## MoReTe₄ [P6̄m2, no. 187]
r²SCAN results
average DOS within approximately ±0.2 eV of the Fermi level: 0.568 states/eV per atom

## ErLi₂Au₃ [P4/mmm, no. 123]
MS-B86bl results
remark: not the ground state; doubtful: the cell isn't fully relaxed
average DOS within approximately ±0.2 eV of the Fermi level: 1.028 states/eV per atom
DOS spin polarization near EF: -69.24 %
largest local spin magnetic moment μ_spin: 2.502 Bohr magnetons

## WC-type VC
r²SCAN results
average DOS within approximately ±0.2 eV of the Fermi level: 0.346 states/eV per atom
Fermi-surface average of vF: 3.788 10⁵ m/s
DOS spin polarization near EF: 10.27 %
modulus of rigidity (Hill average): 160.5 GPa
polycrystalline Young's modulus (Hill): 405.9 GPa
elastic stiffness constant C11: 494.1 GPa
measured: VC (Fm-3m): shear modulus = 157 GPa (298 K), Young's modulus = 422 GPa

## Mg₅NiIn [P4/mmm, no. 123], +1.5% biaxial strain in the (001) plane
GGA-PBEsol results
average DOS within approximately ±0.2 eV of the Fermi level: 0.399 states/eV per atom
average in-plane stress (tensile positive): 0.950 GPa

## Ca2Au2AsSb [P3m1]
SCAN results
average DOS within approximately ±0.2 eV of the Fermi level: 0.084 states/eV per atom

## Pt3Ir2Co5 [P3m1], +2.25% biaxial strain in the (0001) plane
TM results
average DOS within approximately ±0.2 eV of the Fermi level: 1.171 states/eV per atom
DOS spin polarization near EF: -22.65 %
largest local spin magnetic moment μ_spin: 1.940 Bohr magnetons

## ZrN [P6₃/mmc, no. 194]
LDA results
average DOS within approximately ±0.2 eV of the Fermi level: 0.231 states/eV per atom

## CrNi2Ga [P4/mmm]
r²SCAN results
average DOS within approximately ±0.2 eV of the Fermi level: 0.569 states/eV per atom
Fermi-surface average of vF: 3.753 10⁵ m/s
DOS spin polarization near EF: 25.65 %
modulus of rigidity (Hill average): 73.54 GPa
polycrystalline Young's modulus (Hill): 192.0 GPa
elastic stiffness constant C11: 240.9 GPa

## BaPtIrGe₂ [I4̄m2, no. 119]
MS0 results
average DOS within approximately ±0.2 eV of the Fermi level: 0.376 states/eV per atom

## Mn₂Ir₂Co₂GaSi [P4̄m2, no. 115]
MS-B86bl results
average DOS within approximately ±0.2 eV of the Fermi level: 0.355 states/eV per atom
DOS spin polarization near EF: 92.71 %
largest local spin magnetic moment μ_spin: 3.360 Bohr magnetons

## Pd4AuCuSn4 [Pm], +2.4% uniaxial strain along [010]
HSE06 results
average DOS within approximately ±0.2 eV of the Fermi level: 0.262 states/eV per atom
E(ε) − E(0): 3.490 meV atom⁻¹
σ_uniaxial (tensile > 0): 2.487 GPa

## Sc₂IrAgAl₄ [Amm2, no. 38], -1.5% biaxial strain in the (010) plane, other dimensions held
TM results
average DOS within approximately ±0.2 eV of the Fermi level: 0.444 states/eV per atom

## Ba₂Zr₂S₅ [P4/mmm, no. 123]
GGA-PBEsol results
average DOS within approximately ±0.2 eV of the Fermi level: 0.406 states/eV per atom
modulus of rigidity (Hill average): 31.71 GPa
polycrystalline Young's modulus (Hill): 81.73 GPa
elastic stiffness constant C11: 169.4 GPa
elastic stiffness constant C12: 59.92 GPa
elastic stiffness constant C13: 28.80 GPa

## Ge₇Sn [P4̄3m, no. 215]
GFN1-xTB (tight binding) results
average DOS within approximately ±0.2 eV of the Fermi level: 0.046 states/eV per atom
modulus of rigidity (Hill average): 29.94 GPa
polycrystalline Young's modulus (Hill): 78.55 GPa
elastic stiffness constant C11: 100.9 GPa
elastic stiffness constant C12: 53.79 GPa
elastic stiffness constant C44: 35.18 GPa

## UPt₄Cu [F4̄3m, no. 216]
r²SCAN results
remark: doubtful: the cells may be in different spin or electronic states, so their differences needn't come from the stated change
average DOS within approximately ±0.2 eV of the Fermi level: 0.991 states/eV per atom

## HgI [P63mc], at 0.5 GPa
r2SCAN+D4 results
remark: doubtful
average DOS within approximately ±0.2 eV of the Fermi level: 0.397 states/eV per atom
Fermi-surface average of vF: 3.492 10⁵ m/s

## MnAl₂Ge [Cmcm, no. 63], +3% biaxial strain in the (010) plane
optB86b-vdW results
average DOS within approximately ±0.2 eV of the Fermi level: 0.459 states/eV per atom
largest local spin magnetic moment μ_spin: 0.000 Bohr magnetons

## Ir₄MgZnAl₂ [I4/mmm, no. 139]
MS1 results
average DOS within approximately ±0.2 eV of the Fermi level: 0.317 states/eV per atom

## WRuCoAl [Pmmm, no. 47]
LDA results
average DOS within approximately ±0.2 eV of the Fermi level: 0.796 states/eV per atom
Fermi-surface average of vF: 3.245 10⁵ m/s
DOS spin polarization near EF: 10.61 %
modulus of rigidity (Hill average): 73.70 GPa
polycrystalline Young's modulus (Hill): 202.2 GPa
largest local spin magnetic moment μ_spin: 1.046 Bohr magnetons

## Sr2FeTaO6 [P4/mmm], +3% biaxial strain in the (001) plane
r²SCAN results
average DOS within approximately ±0.2 eV of the Fermi level: 0.103 states/eV per atom
DOS spin polarization near EF: -56.25 %
largest local spin magnetic moment μ_spin: 4.110 Bohr magnetons
E(ε) − E(0): 22.95 meV atom⁻¹
average in-plane stress (tensile positive): 9.478 GPa

## Y₂C electride
HSEsol results
average DOS within approximately ±0.2 eV of the Fermi level: 0.497 states/eV per atom
Fermi-surface average of vF: 3.905 10⁵ m/s

## Co₅Ge [P3̄m1, no. 164], at 10 GPa
GGA-PBEsol results
average DOS within approximately ±0.2 eV of the Fermi level: 1.379 states/eV per atom
DOS spin polarization near EF: -65.37 %
largest local spin magnetic moment μ_spin: 1.607 Bohr magnetons

## PdPt4 [C2/m]
GGA-PBEsol results
average DOS within approximately ±0.2 eV of the Fermi level: 1.832 states/eV per atom

## CrCo [P4/mmm, no. 123]
GGA-PBEsol results
average DOS within approximately ±0.2 eV of the Fermi level: 0.785 states/eV per atom
Fermi-surface average of vF: 4.037 10⁵ m/s